NiNb2Si2 (space group Immm) by r²SCAN → smallest zone-centre mode Grüneisen parameter γi (ω > 50 cm⁻¹) 1.49, mode Grüneisen parameter of the highest-frequency zone-center phonon 1.82, pressure coefficient of the highest zone-center phonon frequency 4.12 cm⁻¹ per GPa, maximum phonon frequency ω_max at the Gamma point (no NAC) 485 cm⁻¹, pressure-induced shift rate of the highest-frequency Raman peak 4.12 cm⁻¹ per GPa, bulk modulus B under hydrostatic conditions 215 GPa
In2GeTe (space group I-42d) by r2SCAN+rVV10 → smallest zone-centre mode Grüneisen parameter γi (ω > 50 cm⁻¹) -0.82, mode Grüneisen parameter of the highest-frequency zone-center phonon 1.23, pressure-induced shift rate of the highest-frequency Raman peak 6.67 cm⁻¹ per GPa, pressure coefficient of the highest zone-center phonon frequency 6.67 cm⁻¹ per GPa, maximum phonon frequency ω_max at the Gamma point (no NAC) 247 cm⁻¹, bulk modulus B under hydrostatic conditions 45 GPa
yavapaiite-type SrGeP2O8 (space group C2/m) by r²SCAN → smallest zone-centre mode Grüneisen parameter γi (ω > 50 cm⁻¹) 0.14, mode Grüneisen parameter of the highest-frequency zone-center phonon 0.25, pressure coefficient of the highest zone-center phonon frequency 3.97 cm⁻¹ per GPa, maximum phonon frequency ω_max at the Gamma point (no NAC) 1211 cm⁻¹, ∂ω/∂P (highest-energy Raman-active phonon) 3.97 cm⁻¹ per GPa, bulk modulus B under hydrostatic conditions 77 GPa
Co2HfSi2 (space group I4/mmm) by r²SCAN → smallest zone-centre mode Grüneisen parameter γi (ω > 50 cm⁻¹) 1.19, mode Grüneisen parameter of the highest-frequency zone-center phonon 1.75, pressure coefficient of the highest zone-center phonon frequency 4.52 cm⁻¹ per GPa, maximum phonon frequency ω_max at the Gamma point (no NAC) 536 cm⁻¹, pressure-induced shift rate of the highest-frequency Raman peak 4.52 cm⁻¹ per GPa, bulk modulus B under hydrostatic conditions 207 GPa